Benchmark for Ce3InN (Pm-3m)

### Lattice constant a
| source | value | notes |
|---|---|---|
| measured | 5.042 Å | cubic antiperovskite |
| DFT-PBEsol | 4.844 Å | calculated |